First-principles data

| Crystal | Symmetry | System | Functional | Remark | Result |
|---|---|---|---|---|---|
| Br3Cl3STl2 | Fmm2 | - | LDA | doubtful: the cell and its end members may not have kept one structure | alloy formation enthalpy from the Fm-3m parent compounds Tl2SCl6 and Tl2SBr6 3.397 meV/atom |
| BLaPtRh2 | P4/mmm | - | PBEsol+SOC | - | theoretical bandgap 0.00 eV |
| IrSiY2 | Amm2 | -2% axial strain in the [001] direction | GGA-PBEsol | - | softest optical mode frequency at q = 0 (negative if unstable) 90.71 cm-1 |
| Rb4RuO4 | C2/m | +3.38% shear strain between [100] and [010] | r²SCAN | - | largest single-site spin moment (m_max) 1.128 μB; strain energy 0.614 meV/atom; shear stress σs 0.266 GPa |
| AlBi2Ga | R3m | - | HSE06 | doubtful: it includes the strain energy of another functional's geometry | E_form -0.04 eV/atom |
| CaCuSb | P63/mmc | - | PBEsol+D3 | - | density of states within about 0.2 eV of the Fermi energy 0.134 states/eV per atom |
| HfSTe2 | P21/m | - | LDA | - | density of states within about 0.2 eV of the Fermi energy 0.220 states/eV per atom |
| AgIr2Sc3 | Cmmm | - | r2SCAN-L | doubtful: it includes the strain energy of another functional's geometry | E_form -0.81 eV/atom |
| CuPd2Sn | Fmmm | - | optB88-vdW | - | theoretical bandgap 0.00 eV |
| AlIn2P3 | Imm2 | - | r²SCAN | - | softest optical mode frequency at q = 0 (negative if unstable) 71.54 cm-1; average lattice thermal conductivity at room temperature 33.19 W/m·K; average κL at room temperature (isotopically pure) 33.31 W/m·K |
| BiCa3In6Sb2 | C2/m | - | GGA-PBEsol | - | volume 26.3 A^3/atom |
| ZrRuPdGa | I-4m2 | - | TM | - | volume 15.7 A^3/atom |
| zinc-blende gallium arsenide | F-43m | +3% axial strain in the [001] direction | Tersoff (force field) | - | strain energy 6.185 meV/atom; applied uniaxial stress (σ > 0 for tension) 2.976 GPa |
| Ag3Ca2Ga | Cm | - | GGA-PBEsol | - | volume 21.8 A^3/atom |
| BSe | R-3m | -2% biaxial strain in the (0001) plane | HSE06+D3(BJ) | - | theoretical bandgap 2.89 eV |
| Mg3ZrSc2Pd6 | Immm | - | GGA-PBEsol | - | θD from elastic constants 290.4 K |